First-principles data

optB88-vdW//rev-vdW-DF2 gives decomposition of adsorbed CCHCHC(C)C to adsorbed CCHCHCC and adsorbed atomic carbon on the Ru(10-15) surface (remark: the same calculation in rev-vdW-DF2 missed its lab check) a barrier height from the adsorbed reactant to the transition state of 1.19 eV.